monoclinic strontium metaborate (SrB2O4) (space group P2_1/c) by r2SCAN => mass density 4.08 g/cm^3, signed distance to the hull of all other phases (positive above) -13 meV atom⁻¹, E_coh 6.57 eV per atom
triclinic CuAl2Si2As5 (space group P1) by r2SCAN => mass density 4.25 g/cm^3, signed distance to the hull of all other phases (positive above) 12 meV atom⁻¹, E_coh 3.78 eV per atom
rhombohedral CuBe2AlO4 (space group R-3m) by r²SCAN+U => mass density 4.31 g/cm^3
Mg6GeAsN2 (space group Fm-3m) by r2SCAN => mass density 3.54 g/cm^3, signed distance to the hull of all other phases (positive above) 83 meV atom⁻¹, E_coh 3.33 eV per atom, DOS(EF) 0.53 per eV per atom
rhombohedral LuHf3NiIr3Bi4 (space group R3m) by r²SCAN+rVV10 => mass density 13.92 g/cm^3, signed distance to the hull of all other phases (positive above) 36 meV atom⁻¹, E_coh 5.86 eV per atom
tetragonal Ta9Nb4O10 (space group P4/mmm) by r2SCAN => mass density 11.92 g/cm^3, signed distance to the hull of all other phases (positive above) 48 meV atom⁻¹, E_coh 7.33 eV per atom, DOS(EF) 0.40 per eV per atom
orthorhombic CuBSe2 (space group Pna2_1) by r2SCAN => mass density 5.69 g/cm^3, signed distance to the hull of all other phases (positive above) 44 meV atom⁻¹, E_coh 3.97 eV per atom
Y5Ni4AuSnSb4 (space group I-4) by r2SCAN => mass density 7.45 g/cm^3, signed distance to the hull of all other phases (positive above) 41 meV atom⁻¹, E_coh 4.68 eV per atom
SiC7 (space group P-43m) by r2SCAN => mass density 3.40 g/cm^3, signed distance to the hull of all other phases (positive above) 592 meV atom⁻¹, E_coh 6.73 eV per atom
tetragonal YBe2VN4 (space group I-42m) by r2SCAN => mass density 4.38 g/cm^3, signed distance to the hull of all other phases (positive above) 163 meV atom⁻¹, E_coh 5.61 eV per atom
Hf3SiO8 (space group I-42m) by r2SCAN => mass density 9.07 g/cm^3, signed distance to the hull of all other phases (positive above) 58 meV atom⁻¹, E_coh 7.44 eV per atom
trigonal ZnGa6Hf8N8S2Br4 (space group P-3) by r²SCAN+rVV10 => mass density 7.91 g/cm^3, E_coh 5.71 eV per atom, DOS(EF) 0.12 per eV per atom
Ta6C3N (space group R3) by r2SCAN => mass density 14.91 g/cm^3, signed distance to the hull of all other phases (positive above) 75 meV atom⁻¹, E_coh 8.25 eV per atom, DOS(EF) 0.45 per eV per atom
TaWSi4 (space group P4/nmm) by r2SCAN => mass density 9.48 g/cm^3, E_coh 6.11 eV per atom, DOS(EF) 0.176 per eV per atom
hexagonal ordered W0.5Mo0.5Se2 (space group P-6m2) by r²SCAN+rVV10 => mass density 7.97 g/cm^3, signed distance to the hull of all other phases (positive above) 3 meV atom⁻¹, E_coh 4.88 eV per atom
cubic K2Ge2O3 (space group I2_13) by r2SCAN => mass density 3.51 g/cm^3, signed distance to the hull of all other phases (positive above) 57 meV atom⁻¹, E_coh 4.17 eV per atom